DFT results

When LiNiTi(PO₄)₂ in P2₁/m is calculated with r2SCAN+U, the computed band gap is 2.0 eV.
When KCuZrS₃ in Cmcm is calculated with r²SCAN, the atomic volume is 22 Å³ per atom.
We ran r²SCAN on HgGaO₂ in C2/m and found that its density ρ is 8.85 g/cm³, its energy above the convex hull of competing phases is 38 meV atom⁻¹ and its cohesive energy is 3.61 eV atom⁻¹.
When W₄CoSi in P4/mcc is calculated with r²SCAN, the atomic volume is 14 Å³ per atom.
We ran HSE06, as a correction to r2SCAN+rVV10 on the (100) surface of HfNF in Pmmn (atoms: as cut) and found that its IP_HSE06 is 4.53 eV and its E_vac − EC (HSE06) is 1.07 eV.
When Bi₁₃O₂₀ in P23 is calculated with HSE, the computed band gap is 1.8 eV.
We ran r²SCAN on LaCo in Cmcm and found that its atomic volume is 25 Å³ per atom.
When Mn₁₂Tl₃Al₁₄ in P4/mmm is calculated with r²SCAN (remark: with most of the surface rearranged), the area-weighted mean surface energy from the Wulff construction is 0.57 J/m², the dominant facet family's share of the equilibrium crystal shape (ECS) area is 73 %, the flatness of the equilibrium crystal shape is 5.08, the elongation of the crystal's equilibrium form is 1, the sphericity of the Wulff shape is 0.61 and the formation energy E_f of 5 nm NPs is -0.118 eV atom⁻¹.